Task: estimate the r²SCAN+rVV10 result for Rb3CaSn2Cl9 [P-3m1].
Answer: average atomic basin volume of rubidium from Bader analysis 33.4 Å3, average atomic basin volume of calcium from Bader analysis 12.5 Å3, average atomic basin volume of tin from Bader analysis 20.6 Å3 and average atomic basin volume of chlorine from Bader analysis 36.5 Å3

Q: What does r²SCAN+rVV10 give for LiTeO2Cl [P21/m]?
A: The average atomic basin volume of lithium from Bader analysis is 3.4 Å3, the average atomic basin volume of tellurium from Bader analysis is 17.6 Å3, the average atomic basin volume of chlorine from Bader analysis is 33.7 Å3 and the average atomic basin volume of oxygen from Bader analysis is 15.1 Å3.

Q: What does r²SCAN+rVV10 give for Th2CBr3 [C2/m]?
A: The average atomic basin volume of thorium from Bader analysis is 22.9 Å3, the average atomic basin volume of carbon from Bader analysis is 17.9 Å3 and the average atomic basin volume of bromine from Bader analysis is 35.1 Å3.

Task: estimate the r²SCAN result for Nd3Zn11 [Immm].
Answer: average atomic basin volume of neodymium from Bader analysis 20.4 Å3 and average atomic basin volume of zinc from Bader analysis 17.9 Å3

Q: What does r²SCAN give for RhGeSb [P2_1/c]?
A: The average atomic basin volume of rhodium from Bader analysis is 18.7 Å3, the average atomic basin volume of germanium from Bader analysis is 17.5 Å3 and the average atomic basin volume of antimony from Bader analysis is 23.5 Å3.

Q: What does r²SCAN+rVV10 give for Na2PbHgCl6 [R3]?
A: The average atomic basin volume of sodium from Bader analysis is 9.1 Å3, the average atomic basin volume of lead from Bader analysis is 24.4 Å3, the average atomic basin volume of mercury from Bader analysis is 20.3 Å3 and the average atomic basin volume of chlorine from Bader analysis is 32.8 Å3.

Q: What does r²SCAN give for Sc3IrO6 [R-3]?
A: The average atomic basin volume of scandium from Bader analysis is 8.7 Å3, the average atomic basin volume of iridium from Bader analysis is 14.1 Å3 and the average atomic basin volume of oxygen from Bader analysis is 12.9 Å3.

Q: What does r²SCAN give for BaSrPd10 [Pmmm]?
A: The average atomic basin volume of barium from Bader analysis is 23.4 Å3, the average atomic basin volume of strontium from Bader analysis is 17.9 Å3 and the average atomic basin volume of palladium from Bader analysis is 18.6 Å3.